{"compound": "O vacancy near the interface of amorphous Al2O3 on monolayer MoS2", "system": "depth 2.6 Å in a-Al2O3 from interface 2, 3-fold Al-coordinated site, EF = EV(1L-MoS2), O2 molecule as reference", "method": "HISS", "remark": "one site in one model; a nearby site is lower; a lower state of another sort isn't counted; not converged with the cell's size; a lower structure may be missing; not checked against measurements", "E_f (q = +2) [eV]": 2.24}
{"compound": "C", "space_group": "Fd-3m", "system": "Mg on C's site next to Sn on C's site, charge +1, spin 1/2, about Cs symmetry, nucleus: Sn with 6 C at 1.97 to 2.31 Å and 1 Mg at 2.26 Å, part of the defect, 1.99 Å from the atom with the most spin", "method": "r2SCAN on HSE06 geometries", "N↑ − N↓ in the atom's Voronoi cell [electrons]": 0.009}
{"compound": "clean Ni(111)", "system": "ordered monolayer of the alcohol C4H10O (R-OH → RO* + ½ H2, R = butyl)", "method": "optB88-vdW on rev-vdW-DF2 geometries", "remark": "not checked against measurements; a small difference, which magnifies errors", "ΔE per added molecule (3.85 → 4.81 molecules/nm², ΔE < 0 favorable) [eV]": -1.1, "ΔE per added molecule (4.81 → 5.50 molecules/nm², ΔE < 0 favorable) [eV]": 0.1}
{"compound": "bare Co(0001)", "system": "ordered monolayer of the phosphonic acid C6H6F9O3P (R-PO(OH)2 → RPO3H* + ½ H2, R = 1H,1H,2H,2H-perfluorohexyl), 2.72 molecules per nm², 1 per cell", "method": "BEEF-vdW on rev-vdW-DF2 geometries", "remark": "not checked against measurements; uncertain by about 0.2 μB", "m_spin(coated FM slab) − m_spin(uncoated FM slab) [μB per molecule]": 0.1}